First-principles data

tetragonal Nb1 Ni1 Si2 (space group #129)
functional: PBEsol+DMFT
computed energy band gap: 0.00 eV

orthorhombic Co5 Rh1 Ru3 (space group #42)
functional: r2SCAN
mean atomic volume: 12.3 Å³ per atom

tetragonal Fe3 Mn1 Ni2 (space group #99)
functional: BEEF-vdW
net magnetization: 2.10 μ_B/atom

monoclinic Ca1 Cl1 O2 Y1 (010) surface (space group #12), 7.9 Å thin film
functional: r2SCAN
surface energy per unit area: 0.84 J m⁻²

cubic La1 Sc1 Zn4 (space group #216)
functional: MS0
N(E) within ~0.4 eV of EF: 0.603 states/eV per atom

Ta3NbP4 (space group Pmm2), neutral P vacancy (site 1 of 4), 32-atom cell
functional: r2SCAN
N(E) within ~0.4 eV of EF: 0.275 states/eV per atom

Ca4LuB3O10 (space group Cm), Al substituting for B (site 2 of 2), 1 in 6
functional: PET-OMat-S (machine-learned potential)
energy of substitution: 0.44 eV

Sc6N5 (space group C2/m)
functional: PBEsol
N(E) within ~0.4 eV of EF: 0.244 states/eV per atom
polycrystalline shear modulus in the Voigt-Reuss-Hill approximation: 135.8 GPa
Hill-averaged Young's modulus: 323.6 GPa
Poisson's ratio (Voigt–Reuss–Hill average): 0.192
polycrystalline longitudinal sound velocity: 9.234 km s⁻¹
shear sound speed (polycrystalline): 5.702 km s⁻¹

tetragonal C1 Fe1 La1 N1 (space group #129)
functional: PET-OMat-S (machine-learned potential)
C44: 57.81 GPa
Poisson's ratio (Voigt–Reuss–Hill average): 0.323
polycrystalline longitudinal sound velocity: 5.875 km s⁻¹
shear sound speed (polycrystalline): 3.004 km s⁻¹
Debye characteristic temperature from elastic data: 434.8 K

SrRuSi2 (space group P21/m)
functional: r2SCAN
computed energy band gap: 0.00 eV

trigonal Cd2 Hg1 Se6 Zn3 (space group #156), neutral O interstitial, 36-atom cell, chemical potentials of the pure elements
functional: PBEsol
formation enthalpy: -0.25 eV

TiPd7Cu4 (space group P-3m1), (10-10) surface, 3.7 Å film
functional: LDA
N(E) within ~0.2 eV of EF: 0.793 states/eV per atom

monoclinic Co5 Fe1 Ti7 (space group #8)
functional: PBEsol
heat of formation: -0.36 eV/atom

cubic Ca1 La1 Mg2 (space group #225), substitutional Ti on the Ca site, 1 of 8 replaced
functional: SevenNet-0 (machine-learned potential)
energy of substitution: 1.03 eV

Mg2Zn2SSeTe2 (space group P-4)
functional: MN15
computed energy band gap: 3.71 eV

orthorhombic ordered Ni₅Al₀.₅In₂.₅ (space group #71)
functional: r2SCAN
mean atomic volume: 13.5 Å³ per atom